First-principles data

Q: What does PET-OMat-S+D3(BJ) (machine-learned potential) give for RbKAg2Se2 (space group P-3m1, #164)?
A: The elastic constant C44 is 14.84 GPa, the Poisson's ratio (Hill average) is 0.256, the longitudinal speed of sound in a polycrystal is 3.318 km/s, the transverse speed of sound in a polycrystal is 1.901 km/s and the elastic Debye temperature is 207.4 K.

Q: What does PET-MAD-S 1.6 (machine-learned potential) give for TiRh4 (space group I4/m, #87)?
A: The elastic constant C44 is 142.4 GPa, the Poisson's ratio (Hill average) is 0.290, the longitudinal speed of sound in a polycrystal is 5.665 km/s, the transverse speed of sound in a polycrystal is 3.079 km/s and the elastic Debye temperature is 423.4 K.